Computed values

In3AsSb2 (space group P-3m1, trigonal), -0.8% [0001] uniaxial strain by DFT-PBEsol → DOS near EF (about ±0.4 eV) 0.528 states/eV per atom